Simulation summary

Crystal  System  Theory  Result
gaseous IrCl2Br  name: bromodichloroiridium  ωB97X-D3(BJ)  ZPE 0.089 eV
gaseous Rh(thd)(CO)2⁺  doublet, cation of: dicarbonyl(2,2,6,6-tetramethyl-3,5-heptanedionato)rhodium  ωB97X-D3(BJ)  ZPE 8.225 eV
gaseous CCl3I⁻  doublet, anion of: trichloroiodomethane  ωB97X-D3(BJ)  ZPE 0.200 eV; lowest harmonic vibrational wavenumber 79 1/cm; highest harmonic vibrational frequency 802 1/cm
gaseous SnH(OH)3⁻  doublet, anion of: hydridotrihydroxotin  ωB97X-D3(BJ)  ZPE 1.217 eV; lowest harmonic vibrational wavenumber 132 1/cm; highest harmonic vibrational frequency 3879 1/cm
gaseous GeOCl2⁺  doublet, cation of: dichlorooxogermanium  ωB97X-D3(BJ)  ZPE 0.145 eV
gaseous CF3CF2CH3  name: 1,1,1,2,2-pentafluoropropane  ωB97X-D3(BJ)  ZPE 1.779 eV
gaseous Zr(NEtMe)⁻  triplet, anion of: (ethylmethylamido)zirconium  ωB97X-D3(BJ)  ZPE 2.957 eV
gaseous SbMe2⁻  singlet, anion of: dimethylantimony  ωB97X-D3(BJ)  ZPE 1.933 eV
gaseous WCl5(NHMe2)  name: pentachloro(dimethylamine)tungsten  ωB97X-D3(BJ)  ZPE 2.841 eV
gaseous Zn(NEtMe)  name: (ethylmethylamido)zinc  ωB97X-D3(BJ)  ZPE 2.979 eV
gaseous AuMe2(PMe3)⁺  singlet, cation of: dimethyl(trimethylphosphine)gold  ωB97X-D3(BJ)  ZPE 5.151 eV
gaseous Ru(allyl)Cl(CO)3  name: (allyl)tricarbonylchlororuthenium  ωB97X-D3(BJ)  ZPE 2.727 eV
gaseous BH(NEtMe)⁺  singlet, cation of: (ethylmethylamido)hydridoboron  ωB97X-D3(BJ)  ZPE 3.359 eV
gaseous SCl2  name: sulfur dichloride  ωB97X-D3(BJ)  ZPE 0.082 eV
gaseous IrCp(PMe3)  name: (cyclopentadienyl)(trimethylphosphine)iridium  ωB97X-D3(BJ)  ZPE 5.439 eV
gaseous ZrCl4(OH2)⁺  doublet, cation of: aquatetrachlorozirconium  ωB97X-D3(BJ)  ZPE 0.815 eV; lowest harmonic vibrational wavenumber 40 1/cm; highest harmonic vibrational frequency 3848 1/cm
gaseous Zn(OtBu)2⁺  doublet, cation of: bis(tert-butoxo)zinc  ωB97X-D3(BJ)  ZPE 6.807 eV
gaseous TaCl3(OH)  name: trichloro(hydroxo)tantalum  ωB97X-D3(BJ)  ZPE 0.450 eV; lowest harmonic vibrational wavenumber 79 1/cm; highest harmonic vibrational frequency 3938 1/cm
gaseous MnI(CO)  name: carbonyliodomanganese  ωB97X-D3(BJ)  ZPE 0.219 eV; lowest harmonic vibrational wavenumber 46 1/cm; highest harmonic vibrational frequency 2085 1/cm
gaseous ZnMe(OH)  name: hydroxo(methyl)zinc  ωB97X-D3(BJ)  ZPE 1.318 eV; lowest harmonic vibrational wavenumber 110 1/cm; highest harmonic vibrational frequency 3927 1/cm
gaseous AsHMe2⁺  doublet, cation of: dimethylarsine  ωB97X-D3(BJ)  ZPE 2.241 eV
gaseous B(NH2)2  name: diamidoboron  ωB97X-D3(BJ)  ZPE 1.501 eV; lowest harmonic vibrational wavenumber 283 1/cm; highest harmonic vibrational frequency 3724 1/cm
gaseous AlMeCl⁺  singlet, cation of: chloro(methyl)aluminium  ωB97X-D3(BJ)  ZPE 1.025 eV; lowest harmonic vibrational wavenumber 136 1/cm; highest harmonic vibrational frequency 3161 1/cm
gaseous TeO2Cl⁻  singlet, anion of: chlorodioxotellurium  ωB97X-D3(BJ)  ZPE 0.167 eV
gaseous Ir(C5Me5)(C2H4)2⁺  doublet, cation of: bis(ethylene)(pentamethylcyclopentadienyl)iridium  ωB97X-D3(BJ)  ZPE 9.115 eV
gaseous LuOCl  name: chlorooxolutetium  ωB97X-D3(BJ)  ZPE 0.083 eV
gaseous Zn(NCO)2  name: bis(isocyanato)zinc  ωB97X-D3(BJ)  ZPE 0.725 eV; lowest harmonic vibrational wavenumber 22 1/cm; highest harmonic vibrational frequency 2390 1/cm
gaseous SiEt4⁺  doublet, cation of: tetraethylsilane  ωB97X-D3(BJ)  ZPE 7.130 eV
gaseous [AlMe2(OiPr)]2  name: isopropoxodimethylaluminium dimer  ωB97X-D3(BJ)  ZPE 9.377 eV
gaseous W(CO)5(OH2)⁺  doublet, cation of: aquapentacarbonyltungsten  ωB97X-D3(BJ)  ZPE 1.781 eV
gaseous RuI⁻  quintet, anion of: ruthenium monoiodide  ωB97X-D3(BJ)  ZPE 0.010 eV; harmonic frequency ωe 162 1/cm
gaseous SeH(SiH3)⁺  doublet, cation of: hydrido(silyl)selenium  ωB97X-D3(BJ)  ZPE 0.885 eV; lowest harmonic vibrational wavenumber 142 1/cm; highest harmonic vibrational frequency 2448 1/cm